Within HSE06 hybrid DFT, a N atom occupying an O lattice site (NO) in rutile SnO₂ (space group P4₂/mnm, tetragonal) (in the q = -1 charge state) is found to have a distance from N to Sn (the 3 nearest Sn) of 2.01 Å, a stretching force constant between N and Sn (the 3 nearest Sn) of 14.5 eV/Å², a distance from N to O (the nearest O) of 2.66 Å and a stretching force constant between N and O (the nearest O) of 5.0 eV/Å².